First-principles data

Within RPBE ΔSCF on r²SCAN+rVV10 geometries, a surface Ni atom (bonded to 6 Al and 3 Ni, and to C and Ni of the adsorbate; level with the adsorbate-free surface's top heavy atom; one of 2 alike) beside intact adsorbed Ni(CO)4 on pristine NiAl(110) (coverage 1.08 per nm²) (remark: its lab check passed, but had no case like this; partly dissociated, with a bond stretched by over 18%; at best metastable, as a reacted form is lower) is found to have a core-level Ni 2p3/2 binding energy (from the Fermi level, calibrated to one measured line) of 853.65 eV and a core-level Ni 2p3/2 binding-energy shift (relative to the substrate's own line) of 0.78 eV.
A surface Ni atom (bonded to H and 5 Si, and to Si of the adsorbate; 0.2 Å above the adsorbate-free surface's top heavy atom) beside intact adsorbed SiH3(NiPr2) on pristine (010) facet of Pnma NiSi (smallest lattice constant b) (coverage 0.89 per nm²) was studied in PBEsol ΔSCF on r²SCAN+rVV10 geometries (remark: its lab check passed, but had no case like this; the thin slab distorts; the surface is metastable, as it has a lower form; its calibration, in a metal, may not carry over), where its core-level Ni 2p3/2 binding energy (from the Fermi level, calibrated to one measured line) equals 853.24 eV.